Computed values

tin monotelluride (Pnma, No. 62), at 3 GPa / r2SCAN+rVV10 / longest distance from Sn to its first shell of neighbours 2.981 Å / change in volume -9.011 %
Mn2SnS4 (Cmmm, No. 65) / hybrid DFT (HSE06) / longest distance from Sn to its first shell of neighbours 2.556 Å
SnTaNbO6 (Cm, No. 8), biaxially strained by -0.5% in the (001) plane / hybrid DFT (HSE06) (remark: doubtful: two programs disagree under PBEsol) / longest distance from Sn to its first shell of neighbours 3.043 Å
Sr3Ga2SnSi (Imm2, No. 44) / DFT (r2SCAN) / longest distance from Sn to its first shell of neighbours 2.665 Å
Ag5Sn (C2, No. 5), biaxially strained by -2% in the (100) plane / DFT (r2SCAN) / longest distance from Sn to its first shell of neighbours 3.007 Å / strain normal to the (100) plane 2.672 %
SnPbGe4S2Te4 (Cm), +1.5% biaxial strain in the (001) plane / hybrid DFT (HSE06) / longest distance from Sn to its first shell of neighbours 2.715 Å / strain normal to the (001) plane -1.315 %
tin dibromide (C2/m, No. 12), uniaxially strained by +0.75% along [100] / r2SCAN+rVV10 / longest distance from Sn to its first shell of neighbours 3.045 Å
tin(II) oxide (Pca21, No. 29), at 2 GPa / r2SCAN+rVV10 / longest distance from Sn to its first shell of neighbours 2.114 Å / change in volume -7.428 %
Si2CSn (Fmm2), -1.5% biaxial strain in the (010) plane / DFT (r2SCAN) / longest distance from Sn to its first shell of neighbours 2.196 Å / strain normal to the (010) plane 0.872 %
Cu2ZnSnS3Se (P1), -1% uniaxial strain along [010] / DFT (r2SCAN) / longest distance from Sn to its first shell of neighbours 2.544 Å / mean transverse strain 0.381 %
ordered Sn0.5Ge0.5 (Pmma, No. 51) / DFT (r2SCAN) / longest distance from Sn to its first shell of neighbours 2.784 Å
η-AuSn4 (Ccce, No. 68) / DFT (r2SCAN) / longest distance from Sn to its first shell of neighbours 3.068 Å
In8SnPb (C2/m), -0.8% biaxial strain in the (010) plane / DFT (r2SCAN) / longest distance from Sn to its first shell of neighbours 3.815 Å
ordered Cu5Sn0.5Ge0.5 (C2/m, No. 12), at 1.5 GPa / DFT (r2SCAN) / longest distance from Sn to its first shell of neighbours 2.686 Å / change in volume -1.014 %
SnPb3F4Br4 (Cm, No. 8), uniaxially strained by +1.6% along [010] / rVV10 / longest distance from Sn to its first shell of neighbours 2.364 Å / mean transverse strain -0.563 %
SnPbGe2 (Pmc21, No. 26), biaxially strained by +1.6% in the (001) plane / DFT (r2SCAN) / longest distance from Sn to its first shell of neighbours 2.696 Å / strain normal to the (001) plane -0.571 %